Simulation summary

Within DFT (r2SCAN), intermetallic Fe9Co2Pd in P4/mmm, No. 123 is found to have a second-order elastic constant C13 of 143.5 GPa, a second-order elastic constant C33 of 278.6 GPa, a second-order elastic constant C44 of 122.5 GPa, a maximum atom-resolved spin moment of 3.033 Bohr magnetons, a Poisson's ratio (Hill) of 0.288 and a longitudinal sound speed in the polycrystalline material of 6.048 km s⁻¹. intermetallic V2NbCo3 in P4/mmm, No. 123 was studied in HSEsol (remark: doubtful: it relaxed to a cell whose proportions differ from the given one's by over 8%), where its second-order elastic constant C13 equals 143.0 GPa, its second-order elastic constant C33 equals 327.7 GPa, its second-order elastic constant C44 equals 121.8 GPa, its maximum atom-resolved spin moment equals 1.831 Bohr magnetons, its Poisson's ratio (Hill) equals 0.278 and its longitudinal sound speed in the polycrystalline material equals 6.517 km s⁻¹. Within hybrid DFT (HSE06), intermetallic OsIn3 in P42/mnm, No. 136 is found to have a second-order elastic constant C13 of 76.28 GPa, a second-order elastic constant C33 of 143.8 GPa, a second-order elastic constant C44 of 76.94 GPa, a Poisson's ratio (Hill) of 0.253, a longitudinal sound speed in the polycrystalline material of 4.422 km s⁻¹ and a speed of sound (shear waves, polycrystal) of 2.544 km s⁻¹. CaNiN in P4/mmm was studied in DFT-PBEsol, where its second-order elastic constant C13 equals 35.26 GPa, its second-order elastic constant C33 equals 534.2 GPa, its second-order elastic constant C44 equals 30.82 GPa, its Poisson's ratio (Hill) equals 0.272, its longitudinal sound speed in the polycrystalline material equals 6.655 km s⁻¹ and its speed of sound (shear waves, polycrystal) equals 3.724 km s⁻¹. ordered Mg0.6Hg0.4Te in I-4m2, No. 119 was studied in DFT-PBEsol, where its second-order elastic constant C13 equals 33.15 GPa, its second-order elastic constant C33 equals 46.23 GPa, its second-order elastic constant C44 equals 17.35 GPa, its Poisson's ratio (Hill) equals 0.353, its longitudinal sound speed in the polycrystalline material equals 3.178 km s⁻¹ and its speed of sound (shear waves, polycrystal) equals 1.515 km s⁻¹. Within DFT-PBEsol, titanium chromium telluride (Ti3CrTe6) in R-3, No. 148 is found to have a second-order elastic constant C13 of 33.56 GPa, a second-order elastic constant C33 of 81.85 GPa, a second-order elastic constant C44 of 61.85 GPa, a maximum atom-resolved spin moment of 2.685 Bohr magnetons, a Poisson's ratio (Hill) of 0.181 and a longitudinal sound speed in the polycrystalline material of 4.043 km s⁻¹. intermetallic MnFe8Pt3Pd4 in P4mm, No. 99 was studied in DFT (r2SCAN), where its second-order elastic constant C13 equals 142.0 GPa, its second-order elastic constant C33 equals 250.6 GPa, its second-order elastic constant C44 equals 100.1 GPa, its maximum atom-resolved spin moment equals 3.566 Bohr magnetons, its Poisson's ratio (Hill) equals 0.314 and its longitudinal sound speed in the polycrystalline material equals 4.995 km s⁻¹. Within DFT (r2SCAN), Cd2SiTe4 in I-42m, No. 121 is found to have a second-order elastic constant C13 of 23.08 GPa, a second-order elastic constant C33 of 33.89 GPa, a second-order elastic constant C44 of 19.63 GPa, a Poisson's ratio (Hill) of 0.293, a longitudinal sound speed in the polycrystalline material of 2.870 km s⁻¹ and a speed of sound (shear waves, polycrystal) of 1.552 km s⁻¹. intermetallic WFeIr2 in P4/mmm, No. 123 was studied in DFT (r2SCAN), where its second-order elastic constant C13 equals 246.3 GPa, its second-order elastic constant C33 equals 588.0 GPa, its second-order elastic constant C44 equals 257.9 GPa, its Poisson's ratio (Hill) equals 0.243, its longitudinal sound speed in the polycrystalline material equals 5.843 km s⁻¹ and its speed of sound (shear waves, polycrystal) equals 3.404 km s⁻¹. ordered Mg0.25Zn0.75S0.25Te0.75 in R3m, No. 160 was studied in DFT-PBEsol, where its second-order elastic constant C13 equals 31.18 GPa, its second-order elastic constant C33 equals 95.14 GPa, its second-order elastic constant C44 equals 14.86 GPa, its Poisson's ratio (Hill) equals 0.328, its longitudinal sound speed in the polycrystalline material equals 3.916 km s⁻¹ and its speed of sound (shear waves, polycrystal) equals 1.983 km s⁻¹. Within DFT-PBEsol, titanium cobalt nickel germanide (TiCoNi2Ge2) in P4mm, No. 99 is found to have a second-order elastic constant C13 of 136.6 GPa, a second-order elastic constant C33 of 284.8 GPa, a second-order elastic constant C44 of 25.95 GPa, a maximum atom-resolved spin moment of 0.985 Bohr magnetons, a Poisson's ratio (Hill) of 0.376 and a longitudinal sound speed in the polycrystalline material of 5.306 km s⁻¹. intermetallic VCu6In in P4/mmm, No. 123 was studied in DFT (r2SCAN) (remark: not the ground state), where its second-order elastic constant C13 equals 132.4 GPa, its second-order elastic constant C33 equals 143.8 GPa, its second-order elastic constant C44 equals 87.87 GPa, its maximum atom-resolved spin moment equals 1.993 Bohr magnetons, its Poisson's ratio (Hill) equals 0.371 and its longitudinal sound speed in the polycrystalline material equals 4.648 km s⁻¹. hexagonal Laves phase Co3Mn2Ge was studied in DFT-PBEsol, where its second-order elastic constant C13 equals 109.5 GPa, its second-order elastic constant C33 equals 246.1 GPa, its second-order elastic constant C44 equals 49.78 GPa, its maximum atom-resolved spin moment equals 3.321 Bohr magnetons, its Poisson's ratio (Hill) equals 0.344 and its longitudinal sound speed in the polycrystalline material equals 5.347 km s⁻¹. CrCuPd6 in P4/mmm was studied in DFT-PBEsol (remark: not the ground state), where its second-order elastic constant C13 equals 165.7 GPa, its second-order elastic constant C33 equals 238.3 GPa, its second-order elastic constant C44 equals 95.95 GPa, its maximum atom-resolved spin moment equals 2.617 Bohr magnetons, its Poisson's ratio (Hill) equals 0.345 and its longitudinal sound speed in the polycrystalline material equals 5.009 km s⁻¹. hafnium titanium vanadium selenide (Hf2TiV2Se10) in P-3m1, No. 164 was studied in DFT (LDA), where its second-order elastic constant C13 equals 20.48 GPa, its second-order elastic constant C33 equals 65.08 GPa, its second-order elastic constant C44 equals 23.37 GPa, its maximum atom-resolved spin moment equals 0.809 Bohr magnetons, its E_MCA (positive: easy axis, negative: easy plane) equals -0.011 meV/atom and its MCA energy density (+ easy axis, − easy plane) equals -0.086 MJ/m³. Within DFT (r2SCAN), intermetallic Gd2Ag2In in P4/mbm, No. 127 is found to have a second-order elastic constant C13 of 60.61 GPa, a second-order elastic constant C33 of 84.10 GPa, a second-order elastic constant C44 of 41.58 GPa, a maximum atom-resolved spin moment of 7.247 Bohr magnetons, a Poisson's ratio (Hill) of 0.318 and a longitudinal sound speed in the polycrystalline material of 3.529 km s⁻¹. Within DFT-PBEsol, hafnium iron nitride (Hf2FeN) in P63/mmc, No. 194 is found to have a second-order elastic constant C13 of 104.7 GPa, a second-order elastic constant C33 of 358.1 GPa, a second-order elastic constant C44 of 81.43 GPa, a maximum atom-resolved spin moment of 1.050 Bohr magnetons, a Poisson's ratio (Hill) of 0.274 and a longitudinal sound speed in the polycrystalline material of 5.019 km s⁻¹. Ba2CaB2O6 in R-3m was studied in DFT-PBEsol, where its second-order elastic constant C13 equals 56.50 GPa, its second-order elastic constant C33 equals 82.53 GPa, its second-order elastic constant C44 equals 16.09 GPa, its Poisson's ratio (Hill) equals 0.395, its longitudinal sound speed in the polycrystalline material equals 4.882 km s⁻¹ and its speed of sound (shear waves, polycrystal) equals 2.032 km s⁻¹. NbLi3SeTe3 in R3m, No. 160 was studied in DFT (r2SCAN), where its second-order elastic constant C13 equals 7.23 GPa, its second-order elastic constant C33 equals 12.96 GPa, its second-order elastic constant C44 equals 7.72 GPa, its Poisson's ratio (Hill) equals 0.275, its longitudinal sound speed in the polycrystalline material equals 2.099 km s⁻¹ and its speed of sound (shear waves, polycrystal) equals 1.169 km s⁻¹. Within DFT-PBEsol, barium lead oxide (BaPb3O4) in P-62c, No. 190 is found to have a second-order elastic constant C13 of 16.18 GPa, a second-order elastic constant C33 of 102.8 GPa, a second-order elastic constant C44 of 24.73 GPa, a Poisson's ratio (Hill) of 0.284, a longitudinal sound speed in the polycrystalline material of 2.560 km s⁻¹ and a speed of sound (shear waves, polycrystal) of 1.405 km s⁻¹. Within DFT-PBEsol, indium gallium aluminum phosphide (InGaAlP3) in P3m1, No. 156 is found to have a second-order elastic constant C13 of 41.76 GPa, a second-order elastic constant C33 of 153.4 GPa, a second-order elastic constant C44 of 36.22 GPa, a Poisson's ratio (Hill) of 0.273, a Vickers hardness H_V from an empirical formula of 6.280 GPa and a longitudinal sound speed in the polycrystalline material of 5.889 km s⁻¹. Sr2PdLi in P4/mmm was studied in vdW-DF2, where its second-order elastic constant C13 equals 13.63 GPa, its second-order elastic constant C33 equals 29.30 GPa, its second-order elastic constant C44 equals 11.11 GPa, its Poisson's ratio (Hill) equals 0.272, its longitudinal sound speed in the polycrystalline material equals 3.254 km s⁻¹ and its speed of sound (shear waves, polycrystal) equals 1.821 km s⁻¹. cobalt gallium sulfide (CoGa2S4) in P-3m1, No. 164 was studied in r2SCAN+rVV10, where its second-order elastic constant C13 equals 15.53 GPa, its second-order elastic constant C33 equals 54.57 GPa, its second-order elastic constant C44 equals 9.56 GPa, its maximum atom-resolved spin moment equals 1.073 Bohr magnetons and its Poisson's ratio (Hill) equals 0.323. magnesium copper hafnium telluride (MgCu2HfTe4) in I-42m, No. 121 was studied in DFT-PBEsol, where its second-order elastic constant C13 equals 44.90 GPa, its second-order elastic constant C33 equals 67.43 GPa, its second-order elastic constant C44 equals 10.50 GPa, its Poisson's ratio (Hill) equals 0.399, its longitudinal sound speed in the polycrystalline material equals 3.326 km s⁻¹ and its speed of sound (shear waves, polycrystal) equals 1.361 km s⁻¹.